compound, symmetry, system, observed, theory, remark, result
wadsleyite (magnesium orthosilicate), -, "Cd at the Si position, 1/8 substitution", "undoped Mg2SiO4 (forsterite, Pnma): band gap = 8.7 eV (300 K, normal-incidence specular reflectance)", r²SCAN, -, theoretical widest gap near the Fermi level 3.921 eV; theoretical gap between filled and empty levels 0.718 eV
CoNi, P-3m1, "neutral Ni vacancy, 36-atom cell", -, GGA-PBEsol, doubtful, net spin moment of the cell 40.62 μB
tetragonal W-Pd-Cu compound WPd3Cu2, #123, "Cr at the W position, 1/4 substitution", -, HSE12s, -, density of states within about 0.4 eV of the Fermi level 0.400 states/eV per atom; spin polarisation near the Fermi level -2.38 %; largest spin moment on one atom 3.668 μB
monoclinic HfSnSSe3, #6, "isolated sheet, 2 layers thick", -, r2SCAN+D3(BJ), -, mean distance to the nearest neighbour 2.614 Å; height between the outermost atoms 9.323 Å; mean spacing of the layers 6.187 Å